When an In atom (bonded to 6 O; 3.38 Å from the defect) at interstitial H (charge -1; as H on metal; nearest metals Zn at 1.8 Å, In at 1.9 Å, Zn at 2.5 Å, In at 3.4 Å and Zn at 3.5 Å) in amorphous InGaZnO4 (cooled at 3 K/ps) is calculated with HSE06 on r²SCAN geometries (remark: such values missed their lab check, which had only other elements; a learned potential made the glass; usually not the lowest form at this charge; includes a lasting rearrangement of the glass), the quadrupole coupling C_Q of ¹¹⁵In is 230 MHz.